Simulation summary

When Al(111)-supported Re5 cluster (energetically best mounded or standing shape) is calculated with r²SCAN+rVV10 (remark: the heaped form may be barely stable, or a saddle), the shortest Re-Re bond length in the cluster is 2.35 Å, the shortest bond length to surface Al is 2.45 Å, the net Hirshfeld spin moment of the cluster is 0.7 μ_B and the adhesion energy from a single-point free-cluster reference at the supported geometry (positive if bound) is 13.09 eV. When a cluster of 6 Re atoms on the bare TaC(100) surface (energetically best mounded or standing shape) is calculated with r²SCAN+rVV10, the shortest Re-Re bond length in the cluster is 2.44 Å, the shortest bond length to surface C is 2.00 Å, the net Bader charge of the cluster is -0.32 e, the net Hirshfeld spin moment of the cluster is 1.0 μ_B and the adhesion energy from a single-point free-cluster reference at the supported geometry (positive if bound) is 19.07 eV. We ran r²SCAN+rVV10 on Re_3 on Si(111):CH$_{3}$, one CH$_{3}$ per outermost Si atom (most stable horizontal arrangement) (remark: the flat form may be barely stable, or a saddle) and found that its shortest Re-Re bond length in the cluster is 2.15 Å, its shortest bond length to surface H is 3.19 Å, its net Bader charge of the cluster is 0.06 e, its net Hirshfeld spin moment of the cluster is 1.2 μ_B and its adhesion energy from a single-point free-cluster reference at the supported geometry (positive if bound) is 0.44 eV.